Computed values

Within TASK, monoclinic Mg2BrI3 [Pm] is found to have a CBM effective mass of 0.59 m₀. The neutral Zn self-interstitial (Zn_i) in rhombohedral ZnBa3O4 [R-3c] (32-site supercell, all Δμ = 0 relative to the elemental phases) was studied in PET-OMat-S (machine-learned potential), where its formation energy equals 2.58 eV. Ca5Ge3O [Fmmm] was studied in DFT-LDA, where its density of states within about 0.4 eV of the Fermi energy equals 0.543 states/eV per atom. A neutral vanadium vacancy (Vac_V) in hexagonal RhV2C [P63/mmc] (supercell size: 32 atoms) was studied in r²SCAN+SOC, where its density of states within about 0.4 eV of the Fermi energy equals 0.763 states/eV per atom. Within HSE06 hybrid DFT, As substituting for Sn (next to 2 Ge and 2 Sn) in Si2GeSn [Pmm2] (1 in 8) is found to have a substitutional energy of 0.08 eV. Within DFT (PBEsol), Ti substituting for Hf (TiHf) (6-fold site) in cubic IrHf2 [Fd-3m] (substitution level 1/16) is found to have a density of states within about 0.4 eV of the Fermi energy of 0.925 states/eV per atom. Within rVV10, a neutral S vacancy (Vac_S) (site 1 of 4) in orthorhombic VWNb2S8 [Pmm2] (supercell size: 24 atoms) is found to have a density of states within about 0.4 eV of the Fermi energy of 0.566 states/eV per atom. a (1 0 0)-oriented tetragonal Al2Ag2Ba surface [I4/mmm] (6.7 Å thick film) was studied in DFT-LDA (remark: doubtful: it includes the strain energy of another functional's geometry), where its surface energy σ equals 0.98 J m-2. Within r²SCAN+D3(BJ), a neutral Li interstitial in CsNaPb2Br6 [R3] (30-atom cell) is found to have a net spin magnetization integrated over the cell of 1 μB and a largest single-site spin moment (m_max) of 0.520 μB. Within r2SCAN meta-GGA, Cr substituting for Mn (CrMn) in B2 PdMn (substitution level 1/16) is found to have a lattice constant a of 3.108 Å, an average bond length at the dopant site (8 nearest neighbors) of 2.711 Å and a ΔV/V (per-atom volumes) of 0.032 %. a (0 1 0)-oriented TiNiSi-type CoMnGe surface (5.6 Å thick film) was studied in HSEsol, where its largest single-site spin moment (m_max) equals 4.167 μB. a (10-10)-oriented trigonal Ga2Au2MgSr surface [P-3m1] (3.9 Å thick film) was studied in DFT (PBEsol), where its surface energy σ equals 1.12 J m-2.